Simulation summary

[DFT-PBEsol] RuPb2 [I4/mcm], at 6 GPa: mean density of states in a window of roughly ±0.2 eV centred on EF = 0.821 states/eV per atom